Relaxed structures from a DFT study of SiH2I adsorbed on Si-terminated tetragonal WSi2(112) precovered with 5.6 I per nm²

They can include metastable forms and reference structures, such as a clean host or a free molecule. Learned potentials proposed many of the starting structures, and made any amorphous part.

A slab (H2I8Si61W24), relaxed in rev-vdW-DF2 with the first 48 atoms held:
95
Lattice="12.8777 0 0 -3.2607 9.6582 0 0 0 25" pbc="T T F"
Si 3.079 3.092 6
Si 9.518 3.092 6
Si -0.154 6.311 6
Si 6.285 6.311 6
Si 3.051 9.531 6
Si 9.49 9.531 6
Si 5.51 2.3 6.67
Si 11.949 2.3 6.67
Si 2.276 5.519 6.67
Si 8.715 5.519 6.67
Si -0.957 8.739 6.67
Si 5.482 8.739 6.67
W 1.479 1.485 7.322
W 7.918 1.485 7.322
W 4.685 4.705 7.322
W 11.124 4.705 7.322
W 1.451 7.924 7.322
W 7.89 7.924 7.322
Si 3.887 0.671 7.973
Si 10.326 0.671 7.973
Si 0.654 3.89 7.973
Si 7.093 3.89 7.973
Si 3.86 7.109 7.973
Si 10.299 7.109 7.973
Si 3.085 3.098 8.643
Si 9.524 3.098 8.643
Si -0.148 6.317 8.643
Si 6.29 6.317 8.643
Si 3.057 9.537 8.643
Si 9.496 9.537 8.643
W 5.493 2.283 9.294
W 11.932 2.283 9.294
W 2.26 5.503 9.294
W 8.699 5.503 9.294
W -0.973 8.722 9.294
W 5.465 8.722 9.294
Si 1.462 1.468 9.946
Si 7.901 1.468 9.946
Si 4.668 4.688 9.946
Si 11.107 4.688 9.946
Si 1.435 7.907 9.946
Si 7.874 7.907 9.946
Si 3.893 0.676 10.616
Si 10.332 0.676 10.616
Si 0.66 3.896 10.616
Si 7.099 3.896 10.616
Si 3.866 7.115 10.616
Si 10.304 7.115 10.616
W 3.089 3.076 11.285
W 9.501 3.088 11.266
W -0.142 6.322 11.261
W 6.288 6.298 11.276
W 3.039 9.541 11.259
W 9.506 9.534 11.252
Si 5.438 2.341 11.892
Si 11.963 2.289 11.869
Si 2.291 5.521 11.892
Si 8.698 5.51 11.885
Si -0.961 8.737 11.887
Si 5.455 8.727 11.92
Si 8.047 1.419 12.612
Si 1.468 7.944 12.633
Si 1.466 1.444 12.758
Si 4.704 4.701 12.816
Si 11.107 4.67 12.759
Si 7.872 7.891 12.777
W 10.394 0.682 13.14
W 0.651 3.913 13.114
W 10.32 7.113 13.116
W 3.872 7.141 13.184
W 3.898 0.606 13.294
W 7.16 3.951 13.255
Si -0.151 6.244 13.845
Si 9.576 3.006 13.871
Si 2.965 3.308 13.857
Si 6.276 6.279 13.895
Si 9.492 9.456 13.862
Si 6.191 1.603 14.035
Si -0.73 2.233 14.477
Si 9.108 5.396 14.484
Si 2.226 5.643 14.543
Si -0.88 8.525 14.512
Si 5.781 8.591 14.52
Si 2.792 8.985 14.553
I 3.293 1.811 15.864
I 6.712 3.171 16.012
H 7.953 8.436 16.669
Si 6.461 8.534 16.776
I 12.1 2.08 16.979
I 1.948 5.246 17.004
I 9.466 5.249 16.959
I -1.153 8.341 17.008
I 2.757 9.063 17.081
H 9.328 0.079 17.562
I 5.74 6.524 18.027

A slab (H2I8Si61W24), relaxed in rev-vdW-DF2 with the first 48 atoms held:
95
Lattice="12.8777 0 0 -3.2607 9.6582 0 0 0 25" pbc="T T F"
Si 3.079 3.092 6
Si 9.518 3.092 6
Si -0.154 6.311 6
Si 6.285 6.311 6
Si 3.051 9.531 6
Si 9.49 9.531 6
Si 5.51 2.3 6.67
Si 11.949 2.3 6.67
Si 2.276 5.519 6.67
Si 8.715 5.519 6.67
Si -0.957 8.739 6.67
Si 5.482 8.739 6.67
W 1.479 1.485 7.322
W 7.918 1.485 7.322
W 4.685 4.705 7.322
W 11.124 4.705 7.322
W 1.451 7.924 7.322
W 7.89 7.924 7.322
Si 3.887 0.671 7.973
Si 10.326 0.671 7.973
Si 0.654 3.89 7.973
Si 7.093 3.89 7.973
Si 3.86 7.109 7.973
Si 10.299 7.109 7.973
Si 3.085 3.098 8.643
Si 9.524 3.098 8.643
Si -0.148 6.317 8.643
Si 6.29 6.317 8.643
Si 3.057 9.537 8.643
Si 9.496 9.537 8.643
W 5.493 2.283 9.294
W 11.932 2.283 9.294
W 2.26 5.503 9.294
W 8.699 5.503 9.294
W -0.973 8.722 9.294
W 5.465 8.722 9.294
Si 1.462 1.468 9.946
Si 7.901 1.468 9.946
Si 4.668 4.688 9.946
Si 11.107 4.688 9.946
Si 1.435 7.907 9.946
Si 7.874 7.907 9.946
Si 3.893 0.676 10.616
Si 10.332 0.676 10.616
Si 0.66 3.896 10.616
Si 7.099 3.896 10.616
Si 3.866 7.115 10.616
Si 10.304 7.115 10.616
W 3.055 9.53 11.244
W 3.086 3.087 11.257
W 9.495 3.102 11.273
W -0.155 6.32 11.293
W 6.291 6.3 11.279
W 9.496 9.532 11.276
Si 5.467 2.335 11.87
Si 11.944 2.3 11.883
Si 2.298 5.517 11.887
Si 8.717 5.504 11.886
Si 5.452 8.744 11.922
Si -0.966 8.706 11.993
Si 1.456 1.499 12.587
Si 8.005 1.421 12.656
Si 7.861 7.904 12.736
Si 1.475 7.973 12.67
Si 4.671 4.671 12.767
Si 11.1 4.671 12.828
W 3.904 0.707 13.149
W 0.7 3.868 13.124
W 10.388 0.693 13.162
W 3.887 7.134 13.172
W 10.254 7.101 13.169
W 7.121 3.946 13.269
Si 0.162 6.158 13.813
Si 3.045 3.008 13.873
Si 9.488 3.06 13.879
Si 6.229 6.318 13.861
Si 9.466 9.477 13.904
Si 6.081 1.632 14.09
Si 11.84 2.567 14.5
Si 2.615 5.311 14.527
Si 8.622 5.744 14.496
Si 5.691 8.654 14.534
Si 2.719 8.995 14.511
Si 2.082 0.267 14.766
I -1.194 7.098 15.724
I 6.322 3.255 16.03
Si 6.07 9.206 16.813
H 7.555 9.368 16.847
I 11.35 3.069 16.94
H 8.668 0.875 16.995
I 2.538 5.072 17.016
I 8.426 6.029 16.997
I 2.212 8.97 16.971
I 1.784 1.019 17.128
I 5.526 7.852 18.827

A slab (H2I8Si61W24), relaxed in rev-vdW-DF2 with the first 48 atoms held:
95
Lattice="12.8777 0 0 -3.2607 9.6582 0 0 0 25" pbc="T T F"
Si 3.079 3.092 6
Si 9.518 3.092 6
Si -0.154 6.311 6
Si 6.285 6.311 6
Si 3.051 9.531 6
Si 9.49 9.531 6
Si 5.51 2.3 6.67
Si 11.949 2.3 6.67
Si 2.276 5.519 6.67
Si 8.715 5.519 6.67
Si -0.957 8.739 6.67
Si 5.482 8.739 6.67
W 1.479 1.485 7.322
W 7.918 1.485 7.322
W 4.685 4.705 7.322
W 11.124 4.705 7.322
W 1.451 7.924 7.322
W 7.89 7.924 7.322
Si 3.887 0.671 7.973
Si 10.326 0.671 7.973
Si 0.654 3.89 7.973
Si 7.093 3.89 7.973
Si 3.86 7.109 7.973
Si 10.299 7.109 7.973
Si 3.085 3.098 8.643
Si 9.524 3.098 8.643
Si -0.148 6.317 8.643
Si 6.29 6.317 8.643
Si 3.057 9.537 8.643
Si 9.496 9.537 8.643
W 5.493 2.283 9.294
W 11.932 2.283 9.294
W 2.26 5.503 9.294
W 8.699 5.503 9.294
W -0.973 8.722 9.294
W 5.465 8.722 9.294
Si 1.462 1.468 9.946
Si 7.901 1.468 9.946
Si 4.668 4.688 9.946
Si 11.107 4.688 9.946
Si 1.435 7.907 9.946
Si 7.874 7.907 9.946
Si 3.893 0.676 10.616
Si 10.332 0.676 10.616
Si 0.66 3.896 10.616
Si 7.099 3.896 10.616
Si 3.866 7.115 10.616
Si 10.304 7.115 10.616
W 3.042 9.539 11.24
W 3.087 3.096 11.283
W 9.506 3.102 11.277
W -0.134 6.305 11.31
W 6.286 6.284 11.283
W 9.49 9.541 11.257
Si 5.463 2.318 11.872
Si 11.957 2.306 11.878
Si 8.708 5.505 11.882
Si -0.96 8.744 11.882
Si 5.439 8.755 11.901
Si 2.268 5.501 12.015
Si 7.987 1.427 12.658
Si 1.453 1.471 12.702
Si 4.726 4.653 12.655
Si 7.86 7.903 12.726
Si 1.515 7.966 12.674
Si 11.12 4.691 12.796
W 10.363 0.689 13.136
W 10.272 7.147 13.113
W 3.871 0.698 13.167
W 0.66 3.825 13.185
W 3.932 7.137 13.168
W 7.16 3.928 13.258
Si -0.3 6.678 13.835
Si 9.553 3.033 13.869
Si 6.314 6.277 13.866
Si 9.429 9.471 13.852
Si 3.025 3.014 13.951
Si 6.052 1.606 14.086
Si 12.007 2.228 14.498
Si 9.022 5.467 14.492
Si 5.867 8.587 14.503
Si -1.144 9.04 14.539
Si 2.794 8.961 14.522
Si 3.519 5.304 14.783
I 0.579 5.229 15.735
I 6.675 3.08 16.044
I 11.722 2.131 16.991
I 9.182 5.482 16.995
I 6.118 8.347 16.987
I -1.56 8.845 17.011
I 2.259 8.895 16.974
Si 3.841 5.069 17.154
I 2.995 2.788 17.654
H 5.233 5.189 17.665
H 2.949 6.018 17.877

A slab (H2I8Si61W24), relaxed in rev-vdW-DF2 with the first 48 atoms held:
95
Lattice="12.8777 0 0 -3.2607 9.6582 0 0 0 25" pbc="T T F"
Si 3.079 3.092 6
Si 9.518 3.092 6
Si -0.154 6.311 6
Si 6.285 6.311 6
Si 3.051 9.531 6
Si 9.49 9.531 6
Si 5.51 2.3 6.67
Si 11.949 2.3 6.67
Si 2.276 5.519 6.67
Si 8.715 5.519 6.67
Si -0.957 8.739 6.67
Si 5.482 8.739 6.67
W 1.479 1.485 7.322
W 7.918 1.485 7.322
W 4.685 4.705 7.322
W 11.124 4.705 7.322
W 1.451 7.924 7.322
W 7.89 7.924 7.322
Si 3.887 0.671 7.973
Si 10.326 0.671 7.973
Si 0.654 3.89 7.973
Si 7.093 3.89 7.973
Si 3.86 7.109 7.973
Si 10.299 7.109 7.973
Si 3.085 3.098 8.643
Si 9.524 3.098 8.643
Si -0.148 6.317 8.643
Si 6.29 6.317 8.643
Si 3.057 9.537 8.643
Si 9.496 9.537 8.643
W 5.493 2.283 9.294
W 11.932 2.283 9.294
W 2.26 5.503 9.294
W 8.699 5.503 9.294
W -0.973 8.722 9.294
W 5.465 8.722 9.294
Si 1.462 1.468 9.946
Si 7.901 1.468 9.946
Si 4.668 4.688 9.946
Si 11.107 4.688 9.946
Si 1.435 7.907 9.946
Si 7.874 7.907 9.946
Si 3.893 0.676 10.616
Si 10.332 0.676 10.616
Si 0.66 3.896 10.616
Si 7.099 3.896 10.616
Si 3.866 7.115 10.616
Si 10.304 7.115 10.616
W 9.493 9.514 11.248
W 3.084 3.068 11.271
W 9.523 3.099 11.256
W -0.171 6.327 11.292
W 6.292 6.329 11.26
W 3.037 9.541 11.281
Si 5.486 2.306 11.874
Si 11.936 2.268 11.898
Si 2.285 5.539 11.881
Si 8.716 5.524 11.886
Si -0.945 8.682 11.904
Si 5.488 8.737 11.888
Si 1.408 1.543 12.645
Si 7.916 1.471 12.717
Si 7.899 7.943 12.651
Si 4.684 4.687 12.776
Si 11.089 4.699 12.758
Si 1.434 7.952 12.832
W 0.683 3.9 13.105
W 7.116 3.908 13.107
W 3.89 7.138 13.142
W 10.341 0.7 13.187
W 3.935 0.736 13.295
W 10.241 7.141 13.271
Si 3.031 3.099 13.853
Si 9.444 3.09 13.864
Si 0.128 6.182 13.877
Si 6.216 6.317 13.861
Si 3.07 9.493 13.88
Si -1.54 9.374 14.188
Si 5.805 2.254 14.441
Si 11.836 2.591 14.478
Si 2.533 5.415 14.527
Si 8.479 5.653 14.5
Si 5.468 8.855 14.532
Si 8.987 9.269 14.498
Si 3.413 0.706 15.824
I -1.398 6.652 15.823
H -1.356 9.562 15.815
H 2.674 1.847 16.452
I 5.698 2.524 16.929
I 11.707 2.962 16.953
I 2.478 5.227 17.023
I 8.3 5.25 16.979
I 5.088 8.782 17
I 8.965 8.963 17.023
I 0.862 8.86 17.69

A slab (I7Si60W24), relaxed in rev-vdW-DF2 with the first 48 atoms held:
91
Lattice="12.8777 0 0 -3.2607 9.6582 0 0 0 25" pbc="T T F"
Si 3.079 3.092 6
Si 9.518 3.092 6
Si -0.154 6.311 6
Si 6.285 6.311 6
Si 3.051 9.531 6
Si 9.49 9.531 6
Si 5.51 2.3 6.67
Si 11.949 2.3 6.67
Si 2.276 5.519 6.67
Si 8.715 5.519 6.67
Si -0.957 8.739 6.67
Si 5.482 8.739 6.67
W 1.479 1.485 7.322
W 7.918 1.485 7.322
W 4.685 4.705 7.322
W 11.124 4.705 7.322
W 1.451 7.924 7.322
W 7.89 7.924 7.322
Si 3.887 0.671 7.973
Si 10.326 0.671 7.973
Si 0.654 3.89 7.973
Si 7.093 3.89 7.973
Si 3.86 7.109 7.973
Si 10.299 7.109 7.973
Si 3.085 3.098 8.643
Si 9.524 3.098 8.643
Si -0.148 6.317 8.643
Si 6.29 6.317 8.643
Si 3.057 9.537 8.643
Si 9.496 9.537 8.643
W 5.493 2.283 9.294
W 11.932 2.283 9.294
W 2.26 5.503 9.294
W 8.699 5.503 9.294
W -0.973 8.722 9.294
W 5.465 8.722 9.294
Si 1.462 1.468 9.946
Si 7.901 1.468 9.946
Si 4.668 4.688 9.946
Si 11.107 4.688 9.946
Si 1.435 7.907 9.946
Si 7.874 7.907 9.946
Si 3.893 0.676 10.616
Si 10.332 0.676 10.616
Si 0.66 3.896 10.616
Si 7.099 3.896 10.616
Si 3.866 7.115 10.616
Si 10.304 7.115 10.616
W 3.049 9.528 11.247
W 3.072 3.098 11.267
W 9.507 3.097 11.28
W -0.14 6.297 11.26
W 6.288 6.288 11.259
W 9.495 9.547 11.254
Si 5.46 2.314 11.874
Si 11.966 2.306 11.885
Si 2.253 5.526 11.928
Si 8.704 5.51 11.88
Si -0.954 8.732 11.874
Si 5.447 8.741 11.898
Si 7.992 1.415 12.664
Si 4.719 4.68 12.665
Si 1.473 7.913 12.679
Si 1.457 1.455 12.799
Si 11.122 4.691 12.823
Si 7.869 7.887 12.778
W 10.367 0.682 13.132
W 10.308 7.137 13.113
W 3.892 0.65 13.162
W 3.918 7.143 13.178
W 0.679 3.923 13.305
W 7.128 3.943 13.261
Si 6.29 6.275 13.845
Si 3.107 2.946 13.886
Si 9.523 3.032 13.875
Si -0.184 6.355 13.851
Si 9.462 9.47 13.858
Si 6.073 1.621 14.095
Si 2.8 5.27 14.401
Si 11.933 2.248 14.506
Si 9.02 5.454 14.477
Si 5.846 8.581 14.505
Si -0.991 8.808 14.498
Si 2.723 8.967 14.527
I 6.38 3.276 16.041
I 1.218 4.537 16.321
I -1.482 9.028 16.948
I 11.553 2.076 16.988
I 9.255 5.505 16.959
I 6.184 8.239 16.961
I 2.329 8.756 16.991
